gaseous MoCl2(PMe3), name: dichloro(trimethylphosphine)molybdenum by CCSD(T)//ωB97X-D3(BJ) (remark: not checked against measurements) -> IP_vert 7.35 eV, adiabatic ionization potential 6.93 eV, VEA 0.66 eV
antipolar orthorhombic (Pbca) Hf0.75Zr0.25O2 doped with 6.25 cat.% Mg, charge-compensated by oxygen vacancies on 3.12% of the O sites, stress-free, one quasi-random Hf23Zr7Mg2O62 cell by r2SCAN (remark: not checked against measurements) -> short lattice constant of the pseudocubic cell 5.018 Å, median of the three pseudocubic lattice parameters 5.094 Å, longest edge of the pseudocubic cell 5.203 Å
aqueous cleavage of the Si-O bond of SiF-O at a corner of the prism Si6O9, on the edge between its two triangles, whose other corners bear H (a cluster model of SiO2) by water, 3 further explicit waters, in pure water, associative path by PBE0-D3(BJ)/SMD//B3LYP-D4 (remark: this method missed its lab check) -> activation free energy at 25 °C (largest rise from the reactants or any earlier minimum) 62.5 kJ/mol, log10 of the Eyring rate constant per bond (s⁻¹) in pure water at 25 °C 1.8
a 6-atom W cluster on hydroxylated α-Al2O3(0001), with 15.3 bridging OH per nm², lowest form found, unreacted with the surface by rev-vdW-DF2 (remark: the same calculation in r2SCAN+rVV10 missed its lab check; the intact adatom is only metastable; rests on an intact structure that is metastable against reacting with the surface) -> energy released per atom when isolated adatoms aggregate into the cluster (positive if exothermic) 4.16 eV
Au (Fm-3m), Hf on Au's site at the coherent twin boundary on (111) by r2SCAN (VASP) -> defect relaxation volume away from the fault, in the bulk-like region 2.3 Å³
4H-CSi, Re on the Si site (Re(Si)), 4H polytype, hexagonal (h) Si site, charge +1, 2 unpaired electrons, no free-carrier scattering, 1e20 defects/cm³, averaged over directions by r2SCAN + T-matrix and Boltzmann transport (remark: this method missed its lab check on dopants that give free carriers; the defect's scattering is probably a little low; leaves out scattering by the defect's spin or reorientation) -> κL at 200 K 183 W/m-K, κL at 400 K 109 W/m-K, κL at 600 K 79.7 W/m-K
free-standing ZrO2 slab (parent phase: polar orthorhombic Pca21, orientation: (011), cation layers: 8), polar axis c, with 1 × (Cl⁻ added on the positive face and H⁺ added on the negative face) per 38 Å² cell by one-shot HSE06 on r2SCAN+rVV10 orbitals and geometries (remark: not checked against measurements; the bare film is only metastable) -> total-energy change per pair of compensating surface charges, relative to the bare film, with HCl consumed (negative if favored) -2.855 eV
HfO2(-111) (monoclinic, hydroxylated, 2.3 terminal OH nm⁻² + 2.3 bridging OH nm⁻²), surface Hf atom (bonded to 6 O, and to O of the adsorbate; 1.9 Å below the adsorbate-free surface's top heavy atom; one of 4 alike) beside intact adsorbed Cr(CO)6, coverage 0.76 per nm² by r2SCAN+rVV10 (remark: a bond of the surface opens) -> smallest bond length d(Hf–O) 2.01 Å, maximum Hf–O bond length 2.25 Å, hafnium–oxygen bond distance to the adsorbate 2.46 Å
non-crystalline In–Ga–Zn oxide with [In]:[Ga]:[Zn] = 1:3:6, O atom (bonded to 4 Zn; 3.98 Å from the defect) at interstitial H (charge -1; as a hydroxyl; nearest metals Ga at 2.3 Å, Zn at 2.3 Å, Zn at 2.6 Å, Zn at 2.7 Å and Zn at 2.8 Å) by r2SCAN (remark: not checked against measurements; a learned potential made the glass; metals trap two of the electrons, and in HSE06 such forms are almost never as stable as charge +1; without the cell's charged background, about 0.2 eV higher per unit of positive charge; with the core hole its sign may differ) -> initial-state chemical shift of the O 1s binding energy from its mean in the defect-free film -0.01 eV, O 1s binding energy shift in the initial-state approximation, relative to the same atom without the defect -0.02 eV
β-Ga2O3 (C2/m), C on O's site next to a vacancy of O, charge -1, spin 1/2, on the O site with 3 Ga at a mean 1.91 Å and the O site with 4 Ga at a mean 2.01 Å, about Cs symmetry, nucleus: O with 3 Ga at 1.83 to 1.95 Å, 4.31 Å from the atom with the most spin by PBEsol on HSE06 geometries (remark: this charge is never the stable one) -> isotropic ¹⁷O HFCC -8.99 MHz, A_dip(¹⁷O) (A∥ = A_iso + 2A_dip) -1.00 MHz, ¹⁷O CQ 5.14 MHz, net spin within the atom's Voronoi cell 0.007 electrons
As dangling bond (backed by two Ga) with added SH near the interface of Al2O3 on As-terminated GaAs(001), 0.7 Å into the GaAs from interface 1, the upper As-terminated (001) face of GaAs against Al2O3 by HISS (remark: one site in one model; one charge is only metastable; a lower structure may be missing; the passivant doesn't stay bonded at the defect; the defect moves or rebonds away from this site; the same calculation in HSE06 missed its lab check) -> +1/0 trap level above the GaAs valence band edge -0.51 eV
N2TaTi (I41/amd), Sn on the N site (Sn(N)), an ordered alloy by PBEsol on r2SCAN geometries (remark: not checked against measurements) -> Sn impurity formation energy, referenced to bulk Sn and N2 10.95 eV
amorphous InGaZnO4 with 6.9 OH per nm², band of the bend of OH bonded to Al and In (the higher in wavenumber of 2 such; one mode per cell) at the reacting site after the step O-AlCl2* + H2O → O-AlCl(OH)* + HCl (earlier: AlCl3 monomer binds at O-H and loses Cl as HCl), 1.2 nm² cell by PBEsol (remark: such values missed their lab check in r2SCAN+rVV10; one small patch, and a learned potential made the glass; the product may have lower forms) -> harmonic normal-mode frequency 1223 cm⁻¹
polar dissociation of an isolated HfCl4(CO) molecule to HfCl3(CO)⁺ and Cl⁻ by electron impact by CCSD(T)//ωB97X-D3(BJ) (remark: not checked against measurements) -> thermodynamic energy threshold E_thr at 0 K 8.28 eV
AlN(0001), with three F for every four top Al atoms, surface Al atom (bonded to F and 3 N; 1.7 Å below the adsorbate-free surface's top heavy atom; one of 3 alike) beside intact adsorbed SiMe3(NMe2), coverage 1.00 per nm² by HSE06 ΔSCF on r2SCAN+rVV10 geometries (remark: its lab check passed, but had no case like this; the slab has an unscreened polarization field; the slab's own field lowers the top's lines by roughly 0.55 eV against the substrate's; its calibration, in a metal, may not carry over; a bond of the surface opens) -> BE(Al 2p3/2) relative to E_vac of the surface prior to adsorption (single-line experimental calibration) 79.61 eV
N6Ta5 (P63/mcm), H trapped at a vacancy of N, H next to 4 Ta by r2SCAN (remark: the real crystal is probably full of vacancies, unlike this ideal one; rough, from a coarse k-mesh) -> relaxation volume -0.3 Å³
N dopant at the O site of amorphous In-Zn-O with cation ratio In:Zn = 1:5, mean over 3 sites with 2 In + 2 Zn around the replaced O by HSE06 (remark: a learned potential made the glass; not checked against measurements, and a related check on crystals missed; a single hole may be bound too weakly) -> effective two-electron correlation energy (U_eff) -0.27 eV
MoO2Br2(ads) → MoOBr2(ads) + O(ads) on Mo(110) at a C2H5 precoverage of 3.6 nm⁻², 1.12 nm² cell by rev-vdW-DF2 (remark: the layer rearranges into a higher form than its reference, and a lower one may exist) -> zero-point energy contribution to the forward activation barrier -0.01 eV
amorphous Ga-Zn-O with Ga:Zn = 5:1, O atom (bonded to 3 Ga; 3.76 Å from the defect) at interstitial H (charge +1; as a hydroxyl; nearest metals Ga at 2.4 Å, Ga at 2.5 Å, Ga at 2.5 Å, Zn at 3.0 Å and Ga at 3.1 Å) by r2SCAN (remark: not checked against measurements; a learned potential made the glass; without the cell's charged background, about 0.2 eV higher per unit of positive charge; with the core hole its sign may differ) -> initial-state chemical shift of the O 1s binding energy from its mean in the defect-free film 0.66 eV, O 1s binding energy shift in the initial-state approximation, relative to the same atom without the defect 0.16 eV
reaction Ru(chd)(CO)2* → Ru(chd)(CO)* + CO* on Ru(0001), chd: 1,3-cyclohexadiene by harmonic transition-state theory on optB88-vdW//rev-vdW-DF2 (remark: the same calculation in rev-vdW-DF2 missed its lab check on barriers; an adsorbate's ring lies on the surface, and has nearly left its metal) -> base-10 logarithm of the per-site reverse rate constant in s⁻¹ at 300 °C and unit coverages 9.7
β-Si3N4(0001) functionalized with NH2 at 6.0/nm² and NH at 6.0/nm², band of the C-C stretch of CH2 bonded to C and Si (mixed with the C-C stretch of CH3 bonded to C; rock of CH3 bonded to C; the lower in wavenumber of 2 such; one mode per cell) at the reacting site after the step N-H* + Si(nPr)(OMe)3 → N-Si(nPr)(OMe)2* + MeOH, 1.5 nm² cell by rev-vdW-DF2 (remark: not checked against measurements; the product may have lower forms) -> IR intensity per cell with the field normal to the surface 0.1 km/mol
isolated slab of 6 cation layers cleaved from bulk rutile SnO2 (P42/mnm) along the (110) plane, 2×1 cell, bare, doped with 2 N for O and 1 O vacancy per 43 Å² cell, dopants in the outermost cation layer by r2SCAN+rVV10 (remark: not checked against measurements) -> mean number of cations bound to N 3, average nearest-neighbor bond length of N 2.050 Å, average Bader charge of N -1.48 e, minimum distance between nitrogen atoms 3.97 Å, smallest separation between nitrogen and a vacant oxygen site 2.82 Å, mean Δ(bond vector) far from dopants 0.01 Å
aqueous species MoO3(C6H5O3)(H2O)⁻, distorted octahedral, singlet, ligand bound by 1 carbonyl O and 1 phenolic O; ligand, in any protonation state: maltolate by B3LYP-D4/C-PCM with no outer waters -> Mo–O(phenolic) bond length 2.125 Å, bond length from Mo to the ligand's carbonyl O 2.266 Å, shortest Mo=O distance 1.739 Å, longest Mo=O_oxo separation 1.748 Å, Mo–OH2 bond length 2.520 Å
all-amorphous HfO2-on-InGa3Zn2O8 stack, O vacancy with added N (charge +3; spin moment 2 μB; 0.1 Å into the amorphous HfO2 from the interface; nearest its centre are N at 0.0 Å, O at 1.2 Å and In at 2.3 Å) in a stack by PBEsol on HSE06 geometries (remark: atoms' shifts narrowly missed their lab check; one small model of the interface; includes a wider rearrangement of the stack; atoms move off their sites) -> O 1s ΔBE due to the defect (initial state, single atom, r = 3.4 Å from the defect centre) 0.33 eV, Hf 4f ΔBE due to the defect (initial state, single atom, r = 3.4 Å from the defect centre) 0.77 eV, Ga 2p ΔBE due to the defect (initial state, single atom, r = 3.5 Å from the defect centre) 0.36 eV, O 1s ΔBE due to the defect (initial state, single atom, r = 3.7 Å from the defect centre) 0.24 eV
bare tetragonal SrTiO3(001), SrO-ended, ordered monolayer of the carboxylic acid C11H5F17O2 (R-COOH → RCOO* + H*, R = 1H,1H,2H,2H-perfluorodecyl, H* on a surface anion), 3.3 molecules per nm², 1 per cell by r2SCAN+rVV10 on rev-vdW-DF2 geometries (remark: this kind of calculation missed its lab check; such changes were mostly too negative) -> ΔΦ (vacuum level shift, no band bending) 3.43 eV
polar o-HfO2 with 6.25% of the cations replaced by Sn, clamped to the polar phase's (001) plane at 0% biaxial strain, in its own lowest orientation, one quasi-random Hf30Sn2O64 cell by PBEsol (remark: not checked against measurements) -> energy relative to the polar orthorhombic Pca2_1 film 0.0 meV per formula unit
unpassivated (10-10) face of wurtzite ZnO, ordered monolayer of the sulfonic acid C18H38O3S (R-SO3H → RSO3* + H*, R = octadecyl, H* on a surface anion), 2.39 molecules per nm², 2 per cell by optB88-vdW on rev-vdW-DF2 geometries (remark: this kind of calculation missed its lab check; such changes were mostly too negative) -> ΔΦ (vacuum level shift, no band bending) -0.25 eV
single palladium adatom at an A-type step, with its square microfacet, on Ir(111) by r2SCAN+rVV10 (remark: this method missed its lab check on metal adatoms) -> E_ads(step foot) relative to the gas-phase atom (negative = exothermic) -5.018 eV
isolated slab of 6 cation layers cleaved from bulk rutile GeO2 (P42/mnm) along the (101) plane, 2×1 cell, with 2 × (O added as a peroxide) on each face per 46 Å² cell by one-shot HSE06 on r2SCAN+rVV10 orbitals and geometries (remark: not checked against measurements; the k-mesh can miss a band edge) -> ionisation energy I (mean of top and bottom faces) 8.54 eV, electron affinity χ (two-surface average) 6.03 eV, calculated bandgap (counting any surface states) 2.5 eV
diamond cubic Si, Au–Fe complex (Au(Si)–Fe(i)), charge 0, spin 3/2, about Cs symmetry by PBEsol on HSE06 geometries (remark: another electronic state than HSE06's; not a gapped ground state in this method) -> spin population summed over all Au atoms 0.05 electrons, spin population summed over all Fe atoms 2.05 electrons, spin population summed over all Si atoms 0.90 electrons
galena (PbS), P on the S site (P(S)) by r2SCAN+rVV10 -> Q_Bader(P), q = -1 -1.11 e
Ge(100)-(2×1) with every dimer capped by one SH and one H, the SH groups aligned on one side of the row, Cl atom (in Cl3Hf; bonded to Hf; Cl-Hf 2.30 Å) of the adsorbed product of the step S-H* + HfCl4 → S-HfCl3* + HCl, coverage 0.78 per nm² by r2SCAN on r2SCAN+rVV10 geometries (remark: the product may have lower forms) -> ground-state q_Bader(Cl) -0.57 e, Bader charge of Cl with the core hole (hole charge included) 0.12 e, adsorbate Bader electron gain in the core-hole state (overstates charge transfer) 0.27